Calculated properties

crystal, symmetry, functional, E_hull [meV per atom], cohesive energy (E_coh) [eV/atom], ρ [g/cm³]
Cs4InBr7, C2, r²SCAN+rVV10, 84, 3.02, 4.00